Crystal & Space group & Theory & Remark & Hole eff. mass (directional harmonic avg.) [m_0] \\
\hline
RbAlBr3Cl3 & P1 & DFT (PBEsol) & doubtful & 5.840 \\